DFT results

r²SCAN gives Nb2MoO8 (space group P1) (remark: signs depend on the cell's orientation) a piezoelectric coefficient d21 of -1.8 pC/N, a piezoelectric coefficient d22 of 6.6 pC/N, a piezoelectric coefficient d23 of -1.4 pC/N, a piezoelectric coefficient d24 of 0.2 pC/N, a piezoelectric coefficient d25 of -0.6 pC/N and a piezoelectric coefficient d26 of 0.6 pC/N.
r²SCAN predicts that Al(OH)3 (space group P212121) (remark: signs depend on the cell's orientation) has a piezoelectric coefficient d14 of -1.8 pC/N, a piezoelectric coefficient d25 of 0.0 pC/N and a piezoelectric coefficient d36 of -0.3 pC/N.
r2SCAN+U+rVV10 and HSE06 predicts that molybdenum oxytrifluoride (space group Cm) (remark: signs depend on the cell's orientation) has a piezoelectric coefficient d31 of -8.2 pC/N, a piezoelectric coefficient d32 of 7.0 pC/N, a piezoelectric coefficient d33 of -10.1 pC/N and a piezoelectric coefficient d35 of 26.4 pC/N.
r²SCAN gives MgHgS2 (space group Cm) (remark: signs depend on the cell's orientation) a piezoelectric coefficient d11 of -8.1 pC/N, a piezoelectric coefficient d12 of 5.0 pC/N, a piezoelectric coefficient d13 of 3.7 pC/N, a piezoelectric coefficient d15 of -9.0 pC/N, a piezoelectric coefficient d24 of 14.0 pC/N and a piezoelectric coefficient d26 of 8.7 pC/N.
r2SCAN and HSE06 gives MgZn2IrO6 (space group R3) (remark: signs depend on the cell's orientation) a piezoelectric coefficient d11 of -4.7 pC/N, a piezoelectric coefficient d14 of 0.8 pC/N, a piezoelectric coefficient d15 of 2.0 pC/N, a piezoelectric coefficient d22 of -2.5 pC/N, a piezoelectric coefficient d31 of 2.4 pC/N and a piezoelectric coefficient d33 of -5.3 pC/N.
r2SCAN+U and HSE06 gives Mg2MnMoO6 (space group P1) (remark: signs depend on the cell's orientation) a piezoelectric coefficient d31 of -0.6 pC/N, a piezoelectric coefficient d32 of -0.9 pC/N, a piezoelectric coefficient d33 of 3.1 pC/N, a piezoelectric coefficient d34 of -2.7 pC/N, a piezoelectric coefficient d35 of 0.4 pC/N and a piezoelectric coefficient d36 of 0.4 pC/N.
r²SCAN predicts that hexagonal lithium zinc antimonide (remark: signs depend on the cell's orientation) has a piezoelectric coefficient d15 of -2.0 pC/N, a piezoelectric coefficient d31 of -3.2 pC/N and a piezoelectric coefficient d33 of 5.0 pC/N.
r2SCAN+U and HSE06 gives VP2O7 (space group P21) (remark: signs depend on the cell's orientation) a piezoelectric coefficient d14 of 0.6 pC/N, a piezoelectric coefficient d16 of 1.3 pC/N, a piezoelectric coefficient d21 of -2.3 pC/N, a piezoelectric coefficient d22 of 3.6 pC/N, a piezoelectric coefficient d23 of -5.8 pC/N and a piezoelectric coefficient d25 of -3.3 pC/N.
r2SCAN+U and HSE06 predicts that ZnSc2VO6 (space group P1) (remark: signs depend on the cell's orientation) has a piezoelectric coefficient d11 of 4.1 pC/N, a piezoelectric coefficient d12 of -7.6 pC/N, a piezoelectric coefficient d13 of -4.0 pC/N, a piezoelectric coefficient d14 of 12.0 pC/N, a piezoelectric coefficient d15 of -17.9 pC/N and a piezoelectric coefficient d16 of -5.8 pC/N.
r2SCAN and HSE06 gives BaNdCuO2(BO3) (space group P4bm) (remark: signs depend on the cell's orientation) a piezoelectric coefficient d15 of 5.0 pC/N, a piezoelectric coefficient d31 of -1.1 pC/N and a piezoelectric coefficient d33 of 9.8 pC/N.
r2SCAN+U and HSE06 gives vanadyl difluoride (space group P1) (remark: signs depend on the cell's orientation) a piezoelectric coefficient d21 of -1.1 pC/N, a piezoelectric coefficient d22 of 0.3 pC/N, a piezoelectric coefficient d23 of -0.1 pC/N, a piezoelectric coefficient d24 of -1.4 pC/N, a piezoelectric coefficient d25 of 4.3 pC/N and a piezoelectric coefficient d26 of 2.2 pC/N.
r²SCAN predicts that TTCP (space group P21) (remark: signs depend on the cell's orientation) has a piezoelectric coefficient d14 of 2.1 pC/N, a piezoelectric coefficient d16 of -4.1 pC/N, a piezoelectric coefficient d21 of -1.1 pC/N, a piezoelectric coefficient d22 of 0.5 pC/N, a piezoelectric coefficient d23 of 0.3 pC/N and a piezoelectric coefficient d25 of -1.2 pC/N.
r²SCAN gives Zn2Si2AsP3 (space group C2) (remark: signs depend on the cell's orientation) a piezoelectric coefficient d14 of 1.2 pC/N, a piezoelectric coefficient d16 of -0.9 pC/N, a piezoelectric coefficient d21 of -0.1 pC/N, a piezoelectric coefficient d22 of -0.1 pC/N, a piezoelectric coefficient d23 of 0.0 pC/N and a piezoelectric coefficient d25 of 0.5 pC/N.
r²SCAN predicts that CaGeS2 (space group Pmc21) (remark: signs depend on the cell's orientation) has a piezoelectric coefficient d15 of -17.8 pC/N, a piezoelectric coefficient d24 of -27.8 pC/N, a piezoelectric coefficient d31 of 12.6 pC/N, a piezoelectric coefficient d32 of -19.5 pC/N and a piezoelectric coefficient d33 of -18.5 pC/N.
r²SCAN predicts that SrAg2SiS4 (space group I222) (remark: signs depend on the cell's orientation) has a piezoelectric coefficient d14 of -7.1 pC/N, a piezoelectric coefficient d25 of -0.5 pC/N and a piezoelectric coefficient d36 of -5.6 pC/N.
r²SCAN gives tribarium silicate (space group P-43m) (remark: signs depend on the cell's orientation) a piezoelectric coefficient d14 of 19.5 pC/N.
r2SCAN+U and HSE06 gives Sr2MnSi2O7 (space group P-421m) (remark: signs depend on the cell's orientation) a piezoelectric coefficient d14 of -0.7 pC/N and a piezoelectric coefficient d36 of -3.1 pC/N.
r²SCAN predicts that Zn2SeS (space group P-4m2) (remark: signs depend on the cell's orientation) has a piezoelectric coefficient d15 of 1.3 pC/N and a piezoelectric coefficient d31 of 0.6 pC/N.
r2SCAN+rVV10 and r2SCAN predicts that Hg2CdS3 (space group Cc) (remark: signs depend on the cell's orientation) has a piezoelectric coefficient d31 of 8.0 pC/N, a piezoelectric coefficient d32 of 8.5 pC/N, a piezoelectric coefficient d33 of -16.4 pC/N and a piezoelectric coefficient d35 of -0.4 pC/N.
r²SCAN gives benitoite-type KCaP3O9 (remark: signs depend on the cell's orientation) a piezoelectric coefficient d22 of 1.7 pC/N.
r2SCAN+rVV10 and r2SCAN predicts that CuAlGeTe4 (space group I-4) (remark: signs depend on the cell's orientation) has a piezoelectric coefficient d14 of -1.1 pC/N, a piezoelectric coefficient d15 of 4.1 pC/N, a piezoelectric coefficient d31 of 3.5 pC/N and a piezoelectric coefficient d36 of -4.1 pC/N.
r²SCAN predicts that Rb3VO(CO3)(O2)2 (space group Cm) (remark: signs depend on the cell's orientation) has a piezoelectric coefficient d11 of -0.5 pC/N, a piezoelectric coefficient d12 of -5.4 pC/N, a piezoelectric coefficient d13 of 5.5 pC/N, a piezoelectric coefficient d15 of 8.8 pC/N, a piezoelectric coefficient d24 of -4.4 pC/N and a piezoelectric coefficient d26 of -18.6 pC/N.
r2SCAN+rVV10 and r2SCAN gives BGSe (space group Pc) (remark: signs depend on the cell's orientation) a piezoelectric coefficient d31 of 0.4 pC/N, a piezoelectric coefficient d32 of -3.5 pC/N, a piezoelectric coefficient d33 of 4.3 pC/N and a piezoelectric coefficient d35 of 14.2 pC/N.
r²SCAN gives yttrium oxide hydroxide nitrate (space group P21) (remark: signs depend on the cell's orientation) a piezoelectric coefficient d14 of 1.4 pC/N, a piezoelectric coefficient d16 of -1.5 pC/N, a piezoelectric coefficient d21 of -0.9 pC/N, a piezoelectric coefficient d22 of 2.3 pC/N, a piezoelectric coefficient d23 of -0.7 pC/N and a piezoelectric coefficient d25 of 0.9 pC/N.